Computed values

| compound | functional | remark | through-plane migration barrier across the sheet from the deepest site [eV] |
|---|---|---|---|
| one zirconium atom on free-standing monolayer 1H-MoTe2 with oxygen in place of one tellurium of the upper face | rev-vdW-DF2 on r2SCAN+rVV10 geometries | not checked against measurements; assumes that the spin changes freely; at its deepest site the atom has taken the place of one Mo, which it pushed off | 4.13 |